Computed values

Q: What does transition-state theory on rev-vdW-DF2//r2SCAN+rVV10 (no better than guessing on published processes) give for the initial uptake of methoxo(methyl)bis(methylcyclopentadienyl)hafnium with no inhibitor on clean Cu(111) against amorphous Si3N4 bearing 4.3 F/nm² and 4.3 NH/nm² (under 10 Pa of precursor) (remark: this method missed its lab check on sticking probabilities; first steps on ideal surfaces, not a film's selectivity; one patch of a glass that a learned potential made; the limits are for a further step that takes 1 s or no time; the slab has a lower form; this approach missed its lab check on selectivity; uptake on Cu(111) may be too high)?
A: The lower bound on log10[r(Cu(111))/r(fluorinated Si3N4)] at 150 °C is -0.2, the lower bound on log10[r(Cu(111))/r(fluorinated Si3N4)] at 250 °C is -0.1, the lower bound on log10[r(Cu(111))/r(fluorinated Si3N4)] at 350 °C is 0.0, the log10 uptake-rate ratio Cu(111) / fluorinated Si3N4, upper limit, at 150 °C is 8.1, the log10 uptake-rate ratio Cu(111) / fluorinated Si3N4, upper limit, at 250 °C is 6.6 and the log10 uptake-rate ratio Cu(111) / fluorinated Si3N4, upper limit, at 350 °C is 5.6.

Q: What does optB88-vdW//r2SCAN+rVV10 give for the reaction MoF6 → MoF5* + F* (opening one of the surface's Si-Ge bonds) on Si0.5Ge0.5(100)-(2×1), with one H on each dimer atom (1.22 nm² cell) (remark: r2SCAN+rVV10 missed its lab check on barriers; a spin crossing wasn't calculated; an electron probably moves on adsorption; from a constrained structure, not a true saddle; its electronic state is in doubt; one random arrangement of the alloy; the path was followed in a higher electronic state)?
A: The activation energy Ea referenced to the adsorbed state is 0.98 eV.

Task: estimate the r2SCAN+rVV10 result for methoxo(methyl)bis(methylcyclopentadienyl)hafnium adsorbed on a full inhibitor layer of ethanol (bound by EtOH + OH* → C2H5O* + H2O; 5.9 per nm²) on a-HfO2 with a surface OH coverage of 6.7 per nm² (1.19 nm² of surface per supercell) (remark: one patch of a glass that a learned potential made).
Answer: nearest molecule-to-inhibitor H-H distance 2.15 angstrom, Δz of the precursor's Hf from the undisturbed layer's top heavy atom, positive above it 1.1 angstrom and net Bader charge on the adsorbed molecule 0.00 e

Task: estimate the rev-vdW-DF2//r2SCAN+rVV10 result for the reaction [C3H3N2]* + Ru(tmm)(CO)3 → [C3H3N2]Ru(tmm)(CO)2* + CO (Ru(tmm)(CO)3 = tricarbonyl(trimethylenemethane)ruthenium) at a full inhibitor layer of imidazole (bound by imidazole → C3H3N2* + ½ H2; 3.9 per nm²), less one molecule per cell, on clean TiN(100) (1.78 nm² of surface per supercell) (remark: not checked against measurements; an unconfirmed saddle).
Answer: apparent activation energy relative to the separated reactants 0.23 eV and activation energy Ea referenced to the adsorbed state 1.27 eV

Task: estimate the r2SCAN+rVV10 result for the reaction Cl* + RuO4 → RuO4Cl* (bound by one of its O in the place of that Cl) on β-Si3N4(0001) with 6.0 Cl and 6.0 NH per nm² (1.50 nm² cell).
Answer: Ru–Cl separation at the saddle point for the bond that forms 2.70 angstrom, O–Si separation at the saddle point for the bond that forms 1.88 angstrom, Cl–Si separation at the saddle point for the bond that breaks 2.59 angstrom, TS imaginary frequency (lower bound) 109 cm^-1 and zero-point correction to the activation energy measured from the separated reactants 0.00 eV

Q: What does rev-vdW-DF2//r2SCAN+rVV10 give for the reaction Ru(dmbd)(CO)3 → Ru(dmbd)(CO)2* + CO* (Ru(dmbd)(CO)3 = tricarbonyl(2,3-dimethylbutadiene)ruthenium) on clean c-TaN(100), distorted (1.54 nm² of surface per supercell) (remark: not checked against measurements; a structure isn't fully relaxed; its electronic state is in doubt; the ideal slab's distortion is peculiar to this cell)?
A: The reaction energy to the adsorbed products relative to the separated reactants (annealed surface) is -2.47 eV.

Q: What does transition-state theory on r2SCAN+rVV10 give for the reaction C6H11O* + H2O → C6H12O + OH* at a full inhibitor layer of 3-hexyne (bound by hexyne + H* → C6H11*; 2.7 per nm²) on amorphous WO3 with 4.1 OH per nm² (a model of tungsten's native oxide) (1.46 nm² cell, gas at 10 Pa) (remark: this method missed its lab check on layers' densities and losses; one patch of a glass that a learned potential made)?
A: The Arrhenius activation energy for reaction from the adsorbed state (250 °C) is 1.49 eV, the log10(A / s⁻¹) for the reaction from the adsorbed state at 250 °C is 11.1, the log10(k/s⁻¹) from the adsorbed state at 250 °C is -3.2, the log10 kr (reverse reaction, kr in s⁻¹) at 250 °C is 2.2 and the lg of the reactive collision probability at the surface at 250 °C is -15.3.

Q: What does r2SCAN+rVV10 give for the reaction Mo(C6H6)2 → Mo(C6H6)* + C6H6* on bare Cu(111) surface (0.88 nm² of surface per supercell) (remark: this method missed its lab check on barriers; a lower path may exist; crowded by its periodic images)?
A: The activation energy Ea referenced to the adsorbed state is 1.45 eV.

Task: estimate the transition-state theory on optB88-vdW//r2SCAN+rVV10 result for the reaction [C4H11O3Si]H* + HfCl4 → [C4H11O3Si]HfCl3* + HCl at a full inhibitor layer of butyltrihydroxysilane (bound by Si(nBu)(OH)3 → SiC4H11O3* + ½ H2; 5.1 per nm²) on bare Ru(0001) (1.57 nm² cell, gas at 10 Pa) (remark: not checked against measurements; with estimated vibrations).
Answer: lg(r_net / s⁻¹) per site, competing pathways excluded, T = 150 °C -10.8, lg(r_net / s⁻¹) per site, competing pathways excluded, T = 250 °C -8.9 and lg(r_net / s⁻¹) per site, competing pathways excluded, T = 350 °C -7.5

Q: What does rev-vdW-DF2//r2SCAN+rVV10 give for an inhibitor layer of 3-hexyne (bound by hexyne → C6H10*) on Ru(0001) surface covered by disordered RuO2 with 3.8 OH/nm² (Ru native-oxide model) (1.57 nm² of surface per supercell) (remark: r2SCAN+rVV10 missed its lab check on layers' densities and losses; its electronic state is in doubt; one more molecule would fit; one patch of a glass that a learned potential made)?
A: The saturated surface coverage, with filling stopped when sites run out or the energy gain per further molecule is more than 0.5 eV below that of the first is 0.6 molecules per nm².

Q: What does transition-state theory on ωB97M-V//r2SCAN+rVV10 give for the reaction Si-H* + MoO2(acac)2 → Si-MoO2(acac)* + Hacac (MoO2(acac)2 = bis(acetylacetonato)dioxomolybdenum) on Si(100)-(2×1), with one H on each dimer atom (2.36 nm² cell, gas at 10 Pa) (remark: r2SCAN+rVV10 missed its lab check on sticking probabilities; with estimated vibrations)?
A: The lg(r_net / s⁻¹) per site, competing pathways excluded, T = 150 °C is -20.0, the lg(r_net / s⁻¹) per site, competing pathways excluded, T = 250 °C is -16.7, the lg(r_net / s⁻¹) per site, competing pathways excluded, T = 350 °C is -14.4 and the lg(r_net / s⁻¹) per site, competing pathways excluded, T = 450 °C is -12.7.

Q: What does transition-state theory on rev-vdW-DF2//r2SCAN+rVV10 give for the reaction MoO2Cl2 → MoO2Cl2* (between the inhibitors) at a full inhibitor layer of 1-octanethiol (bound by OctSH → C8H17S* + ½ H2; 5.9 per nm²), less one molecule per cell, on bare Mo(110) surface (cell footprint 1.54 nm², gas pressure set to 10 Pa) (remark: not checked against measurements; from a constrained structure, not a true saddle; the reference layer relaxed to a lower form; the top may be a constrained point on the way into the layer; with estimated vibrations)?
A: The lg(r_net / s⁻¹) per site, competing pathways excluded, T = 250 °C is -0.9, the lg(r_net / s⁻¹) per site, competing pathways excluded, T = 400 °C is -0.8 and the lg(r_net / s⁻¹) per site, competing pathways excluded, T = 550 °C is -0.7.

Task: estimate the HSE06-D3(BJ)//r2SCAN+rVV10 result for the reaction O-H* + MoCl5 → O-MoCl4* + HCl on hydroxylated rutile SnO2(110) carrying 4.7 terminal OH per nm² and 4.7 bridging OH per nm² (1.29 nm² of surface per supercell) (remark: not checked against measurements; other bonds change too; sensitive to the slab's thickness).
Answer: adsorbed-product state energy with respect to the isolated reactants -1.65 eV, overall reaction energy, separated reactants to separated products -1.33 eV and reaction energy for desorption of the gaseous product 0.32 eV

Q: What does r2SCAN+rVV10 give for the reaction Hf(NMe2)4 → C8H23HfN4* + H* (by C-H scission; Hf(NMe2)4 = tetrakis(dimethylamido)hafnium) at a full inhibitor layer of phenol (bound by phenol → C6H5O* + ½ H2; 2.7 per nm²), less one molecule per cell, on bare W(110) surface (1.48 nm² of surface per supercell) (remark: not checked against measurements; an unconfirmed saddle; its electronic state is in doubt)?
A: The activation energy Ea referenced to the adsorbed state is 0.65 eV.

Task: estimate the transition-state theory on optB88-vdW//r2SCAN+rVV10 result for the reaction Hf(OiPr)4 → Hf(OiPr)3* + OiPr* (Hf(OiPr)4 = tetraisopropoxohafnium) on bare Pt(111) surface (cell footprint 1.67 nm², gas pressure set to 10 Pa) (remark: r2SCAN+rVV10 missed its lab check on sticking probabilities; its electronic state is in doubt; the product can fall back, so it assumes a further step that takes 1 s; the saddle may be that of another motion; with estimated vibrations).
Answer: lg(r_net / s⁻¹) per site, competing pathways excluded, T = 150 °C -5.1, lg(r_net / s⁻¹) per site, competing pathways excluded, T = 250 °C -3.7, lg(r_net / s⁻¹) per site, competing pathways excluded, T = 350 °C -2.8 and lg(r_net / s⁻¹) per site, competing pathways excluded, T = 450 °C -2.2

Task: estimate the r2SCAN+rVV10 result for the reaction Si-H* + Ru(PhEt)(Et-chd) → Si-Ru(Et-chd)(PhEt·H)* (Ru(PhEt)(Et-chd) = (1-ethyl-1,4-cyclohexadiene)(ethylbenzene)ruthenium) on (0001)-oriented 4H-SiC whose topmost Si atoms each carry one chemisorbed H (0.98 nm² of surface per supercell) (remark: this method missed its lab check on barriers; a higher saddle may lie on the way; a lower path may exist; crowded by its periodic images; on the hexagonally stacked one of this polytype's two terraces).
Answer: activation energy Ea referenced to the adsorbed state 2.50 eV

Q: What does transition-state theory on optB88-vdW//r2SCAN+rVV10 give for the reaction Ru(CO)3(chd·H)* + H2 → Ru(CO)2(chd·H)(H2)* + CO on amorphous TiO2 with 4.1 OH per nm², carrying the product of O-H* + Ru(chd)(CO)3 → O-Ru(CO)3(chd·H)* (cell footprint 1.46 nm², gas pressure set to 10 Pa) (remark: not checked against measurements; a lower path may exist; one patch of a glass that a learned potential made; the ligand could probably leave far faster unaided; with estimated vibrations)?
A: The log10(k/s⁻¹) from the adsorbed state at 250 °C is -1.4.

Task: estimate the r2SCAN+rVV10 result for the reaction Ru(chd)(CO)2* + H2 → RuH(CO)2(chd·H)* (and then RuC8H10O2 leaves to the gas) on a-Ta2O5 (4.7 OH nm⁻²) bearing Ru(chd)(CO)2* from Ru(chd)(CO)3 → Ru(chd)(CO)2* + CO (1.27 nm² of surface per supercell) (remark: one patch of a glass that a learned potential made; the precursor's own reaction is doubtful; the slab has a lower form).
Answer: final-state (FS) bond length of the new H–C bond 1.17 angstrom and final-state (FS) bond length of the new Ru–H bond 1.66 angstrom

Task: estimate the transition-state theory on rev-vdW-DF2//r2SCAN+rVV10 result for bis(ethylbenzene)molybdenum adsorbed on amorphous Al2O3 with 7.2 F per nm² (2.22 nm² cell, gas at 10 Pa) (remark: not checked against measurements; a structure isn't fully relaxed; one patch of a glass that a learned potential made; the slab has a lower form).
Answer: common logarithm of the fraction of sites occupied by the intact molecule at equilibrium at 250 °C, disregarding reactions -4.2

Q: What does optB88-vdW//r2SCAN+rVV10 give for the reaction CoCp(CO)2 → Co(CO)2* + C5H5* (CoCp(CO)2 = dicarbonyl(cyclopentadienyl)cobalt) on bare Co(0001) surface (0.84 nm² of surface per supercell) (remark: not checked against measurements; a structure isn't fully relaxed; other bonds change too)?
A: The adsorbed-product state energy with respect to the isolated reactants is -2.38 eV.

Task: estimate the transition-state theory on r2SCAN+rVV10 result for the reaction [C2H5O]* + MoCl5 → Cl* + [C2H5O]MoCl4 at a full inhibitor layer of ethanol (bound by EtOH → C2H5O* + H*; 5.1 per nm²) on bare C54 TiSi2(001) surface (cell footprint 1.57 nm², gas pressure set to 10 Pa) (remark: not checked against measurements; an unconfirmed saddle; the adsorbed precursor is ionized, so this holds only at about one per cell; the slab has a lower form; with estimated vibrations).
Answer: Arrhenius activation energy for reaction from the adsorbed state (400 °C) 0.82 eV, log10(A / s⁻¹) for the reaction from the adsorbed state at 400 °C 10.7 and log10(k/s⁻¹) from the adsorbed state at 400 °C 4.5

Task: estimate the r2SCAN+rVV10 result for (cyclopentadienyl)tris(dimethylamido)hafnium adsorbed on α-cristobalite SiO2(101) with 4.9 Q³ silanols per nm² (1.63 nm² of surface per supercell).
Answer: change in the cell's dipole moment on adsorption (positive if its positive end points outward) 0.82 e Å, ZPE correction to E_ads 0.05 eV and harmonic adsorption entropy at 250 °C and 1 bar -227 J/(mol K)